{"compound": "Ti-Ag-In compound Ti₄AgIn", "space_group": "Cmmm, No. 65", "method": "r2SCAN meta-GGA", "surface energy of the lowest termination of the easiest face [J/m²]": 1.01, "work function of the lowest termination of the easiest face [eV]": 3.53}
{"compound": "Zr-Ni-Zn compound ZrNi₂Zn₃", "space_group": "P6/mmm, No. 191", "method": "r2SCAN meta-GGA", "magnetic moment [μB per atom]": 0.0}
{"compound": "La-Au compound La₅Au₂", "space_group": "C2/c, No. 15", "system": "(2 0 -1) surface plane", "method": "r2SCAN meta-GGA", "work function [eV]": 3.0}
{"compound": "Sc-Ir-Al compound Sc₂Ir₂Al", "space_group": "Immm, No. 71", "system": "(0 0 1) surface plane", "method": "RPBE", "adsorption energy of C by RPBE [eV]": 2.19}
{"compound": "copper magnesium vanadium oxide CuMg₃V₁₆O₃₆", "space_group": "P1, No. 1", "method": "r²SCAN+U", "magnetic moment [μB per atom]": 0.0}
{"compound": "Tm-Mg-Al compound Tm₃Mg₂Al", "space_group": "Cmmm, No. 65", "system": "(1 1 0) surface plane", "method": "r2SCAN meta-GGA", "surface energy [J/m²]": 1.1}
{"compound": "cadmium ruthenium telluride CdRuTe₄", "space_group": "P2/m, No. 10", "method": "r2SCAN meta-GGA", "magnetic moment [μB per atom]": 0.0}
{"compound": "Zr-Pd-Ga compound Zr₄PdGa", "space_group": "I422, No. 97", "system": "(2 1 1) surface plane", "method": "RPA, on RPBE's structures", "adsorption energy of CO in the RPA [eV]": -3.32}